DFT results

## Al$_{5}$NiCo$_{2}$Ru$_{2}$ (Amm2, No. 38)
PBEsol+DMFT results
largest long-lived d-shell local moment in the paramagnetic state: 0.175 μ_B
largest instantaneous d-shell moment m$_{inst}$: 1.347 μ_B
QP mass enhancement: 1.318

## Ti3PtO (I4/mcm), Zr substituting for Ti (15-fold site), 16.7% Zr
r2SCAN results
remark: doubtful
cell parameter along the c axis: 8.312 Å

## Tl$_{3}$AlAu$_{4}$Ti$_{4}$ (P-43m, No. 215)
vdW-DF-cx results
remark: doubtful: it includes the strain energy of another functional's geometry
TiAuAl–TiAuTl mixing energy (F-43m endmembers as reference): -9.175 meV per atom

## AlCu$_{4}$Ag$_{2}$ (R3m, No. 160)
PBEsol results
remark: without LO-TO splitting
highest phonon wavenumber at q = 0 (without LO–TO splitting): 298 1/cm

## NpCl3 (P63/m), (0001) surface, 10.5 Å film
HSE06 results
magnetization M: 1.0 μ_B/atom

## C11b PdTi$_{2}$
mBEEF results
remark: doubtful: it includes the strain energy of another functional's geometry
formation energy: -0.5 eV atom⁻¹

## Ni$_{2}$PtW (I-4m2, No. 119)
MACE-MPA-0 (machine-learned potential) results
formation energy: -0.2 eV atom⁻¹

## AlCu$_{4}$Ca$_{2}$Ge$_{3}$ (C222, No. 21), substitutional Ag impurity at the Cu site (AgCu) (site 3 of 3), 1/12 substitution
r2SCAN results
length of lattice vector a: 5.734 Å
b: 5.738 Å
cell parameter along the c axis: 10.56 Å
average distance from the dopant site to its 5 nearest neighbors: 2.613 Å
relative change in volume per atom: 1.692 %

## In3GaSe3S, neutral Se vacancy (site 3 of 3) in a sheet, 32-atom cell
r2SCAN+D3(BJ)-ATM results
remark: doubtful
electron affinity (EA): 4.3 eV

## CdCu$_{4}$Yb (F-43m, No. 216), neutral Cd on the Yb site (CdYb), 24-site supercell, all Δμ = 0 relative to the elemental phases
rMS-RPBEl results
remark: doubtful: it includes the strain energy of another functional's geometry
E$_{f}$: 1.4 eV

## WMnCa$_{2}$N$_{4}$ (Pmn2$_{1}$, No. 31)
r2SCAN50 results
calculated width of the largest electronic gap close to E$_{F}$: 5.624 eV
calculated highest occupied to lowest unoccupied eigenvalue gap: 5.624 eV
maximum atom-resolved spin moment: 4.337 μ_B

## AuO(110) surface (I4$_{1}$/a, No. 88), 4.8 Å thick layer
PBEsol results
surface energy: 0.8 J/m2